Computed values

| Crystal | Functional | Remark | Harmonic free energy of adsorption at 10 Pa (200 °C) [eV] | Harmonic free energy of adsorption at 10 Pa (300 °C) [eV] | Harmonic free energy of adsorption at 10 Pa (400 °C) [eV] |
|---|---|---|---|---|---|
| CH3CH2CH3 adsorbed on the Al-terminated Al3Ta(110) surface | optB88-vdW//rev-vdW-DF2 | the same calculation in rev-vdW-DF2 missed its lab check on binding energies | 0.70 | 0.91 | 1.12 |